{"formula": "MoNi", "sg": "P4/mmm", "xc": "SevenNet-0 (machine-learned potential)", "remark": "doubtful: it relaxed to a cell whose proportions differ from the given one's by over 8%", "volume [Å³ per atom]": 13}
{"formula": "LiCa2Ag3", "sg": "P-3m1", "xc": "LDA", "volume [Å³ per atom]": 21}
{"formula": "AlGaN2", "sg": "R-3m", "xc": "PBE", "volume [Å³ per atom]": 9}
{"formula": "PbGeSe2", "sg": "P21/m", "xc": "r2SCAN+rVV10", "volume [Å³ per atom]": 26}